Calculated properties

Bi₂Sb₂TeS₅ [Cm]; PBE+D3 (remark: doubtful: it includes the strain energy of another functional's geometry); mixing enthalpy with respect to R3m BiSbTe₃ and R3m BiSbS₃ -9.024 meV atom⁻¹
BiSbTe₂S [Cm]; PBE+D3(BJ); mixing enthalpy with respect to R3m BiSbTe₃ and R3m BiSbS₃ 25.06 meV atom⁻¹